Simulation summary

PBE+D3(BJ) predicts that AlBP₂ (P4̄m2) (remark: doubtful: it includes the strain energy of another functional's geometry) has a mixing energy relative to BP and AlP in the F4̄3m structure of 265.6 meV atom⁻¹. LDA predicts that a neutral F vacancy (site 1 of 4) in AlF3 (Cmcm) (24-atom cell, F-rich) (remark: doubtful: it includes the strain energy of another functional's geometry) has an energy of formation of 7.25 eV. r2SCAN predicts that Si substituting for Bi in monoclinic BiVO4 (C2/c) (1 in 4) has a net spin magnetic moment per cell of 1 μB and a highest spin magnetic moment among all atomic sites of 0.964 μB. r2SCAN gives GdNi5 (P6/mmm) a magnetic moment of 1.47 μB/atom. Experiment gives it a saturation moment per atom of 1.02 μB (CaCu5 type). rev-vdW-DF2 gives a neutral Nb-on-W antisite in NbWTe4 (P-6m2) (24-atom cell) (remark: doubtful) a D(E) averaged from about 0.4 eV below to about 0.4 eV above EF of 0.612 states/eV per atom. r2SCAN predicts that Sn substituting for Al (next to 1 Cu and 6 Pt) in Pt3CuAl4 (R3) (25% Sn) has a cell parameter a of 6.921 Å, a unit-cell parameter c of 8.915 Å, an average distance from the dopant site to its 7 nearest neighbors of 2.744 Å and a ΔV/V (per-atom volumes) of 8.067 %. PBE gives a neutral vacant C site (Va_C) (site 2 of 2) in ordered Si₂.₅Ge₀.₅C₂ (Cm) (30-atom supercell) a mean outward NN displacement Δr around the defect of -0.064 Å and a displacement d_max of the most displaced host atom of 0.457 Å. AM05 predicts that Ca₃AgAu₂PSb₂ (Pm) (remark: doubtful: it includes the strain energy of another functional's geometry) has an E_form of -0.75 eV atom⁻¹. r2SCAN predicts that C-site O (O_C) (site 1 of 2) in HfTa₂C₃ (C2/m) (1 of 15 replaced) has a D(E) averaged from about 0.4 eV below to about 0.4 eV above EF of 0.258 states/eV per atom. PBEsol gives Se (P3121) a cell parameter a of 4.034 Å and a unit-cell parameter c of 5.129 Å. Measurements on it find a = 4.366, c = 4.959 Å (grey hexagonal). PET-MAD-S 1.6 (machine-learned potential) gives YScIn2N4 (Pmm2) an isotropic shear modulus μ (Hill approximation) of 102.1 GPa, a VRH Young's modulus of 258.1 GPa, a ν_VRH of 0.264, an isotropic aggregate VP of 6.829 km/s, a shear sound speed (polycrystalline) of 3.868 km/s and a θD from elastic constants of 548.0 K. PBE+D3(BJ) predicts that ordered Sb₂S₀.₅Se₀.₅Te₂ (C2/m) has a cell parameter a of 19.56 Å, a unit cell dimension b of 4.163 Å, a unit-cell parameter c of 7.214 Å, a crystallographic density Dx of 6.312 g/cm³, a mean nearest-neighbour (NN) spacing of 2.948 Å and an interaxial angle β in the conventional cell of 97.01 °. PET-MAD-S 1.6 (machine-learned potential) predicts that the (010) surface of AlGa₂B₃N₆ (Cm) (film thickness 4.3 Å) has a specific surface energy of 1.40 J m-2. PBE gives YAlO₃ (R3̄c) a theoretical band gap Eg of 5.09 eV. revTPSS gives a neutral vacant As site (Va_As) in ordered Ga₀.₅Al₀.₅P₀.₅As₀.₅ (R3m) (pure-element reservoirs, 28-atom supercell) (remark: doubtful: it includes the strain energy of another functional's geometry) an energy of formation of 3.57 eV. PBE gives Zr₅CuSn₃ (P6₃/mcm) a cell volume per atom of 21.3 Å3/atom. LDA predicts that a neutral Ga-on-Te antisite in In3GaTeSe3 (P3m1) (32-atom cell, from the pure elements) (remark: doubtful: it includes the strain energy of another functional's geometry) has an energy of formation of 2.00 eV. PBE predicts that a neutral vacant Al site (Va_Al) in Ca₄Al₆O₁₂S (I4̄3m) (pure-element reservoirs, 46-atom supercell) has an energy of formation of 12.62 eV. PBEsol predicts that Pt4S4Se3Te (P1) has a D(E) averaged from about 0.4 eV below to about 0.4 eV above EF of 0.232 states/eV per atom. HSE06 gives MnPS₃ (C2/m) (remark: not the ground state) a magnetic moment of 1.00 μB/atom. r2SCAN gives a neutral O interstitial defect (Oᵢ) in YPtGa₃ (I4̄m2) (25-atom supercell) a displacement d_max of the most displaced host atom of 0.250 Å. RPBE gives the (112̄0) surface of CoCu (P6̄m2) (film thickness 9.9 Å) (remark: doubtful: it includes the strain energy of another functional's geometry) a specific surface energy of 2.15 J m-2. r2SCAN gives a neutral In vacancy in Zr2InC MAX phase (P63/mmc) (32-atom cell, from the pure elements) an energy of formation of 2.80 eV. LDA predicts that the (010) surface of monoclinic ZrO₂ (P2₁/c) (film thickness 7.8 Å) has an electron affinity χ of 1.80 eV. As measured, ZrO2 (phase not stated) has an electron affinity of 2.07 eV. PET-MAD-S 1.6 (machine-learned potential) gives Ti₃NbC₂ (Imm2) an E_form of -0.75 eV atom⁻¹. PBE gives LaB₂C₂ (P4/mbm) (remark: doubtful) a D(E) averaged from about 0.4 eV below to about 0.4 eV above EF of 0.198 states/eV per atom. PBEsol predicts that Zn₂C (Pnnm) has a D(E) averaged from about 0.4 eV below to about 0.4 eV above EF of 0.103 states/eV per atom. EAM (force field) predicts that the (112̄0) surface of hcp Ag (film thickness 4.3 Å) has a specific surface energy of 1.02 J m-2. In experiments on Ag (Fm-3m), the mean surface energy is 1.1 J/m² (solid-vapour, at the melting point). PBEsol predicts that ordered W₀.₁₂₅Mo₀.₈₇₅N (P6̄m2) has a cell parameter a of 2.833 Å and a unit-cell parameter c of 22.64 Å. AM05 gives Sn₄Ge₁₀SiC (Pm) a cell volume per atom of 24.3 Å3/atom. PBEsol predicts that the (100) surface of Ti₂CN (Pmmn) (film thickness 9.0 Å) has a D(E) averaged from about 0.2 eV below to about 0.2 eV above EF of 0.429 states/eV per atom. PBEsol predicts that a (001) film of YSb (about 12 Å thick, with Lu for the outermost Y) has an E_vac − EF of 4.30 eV.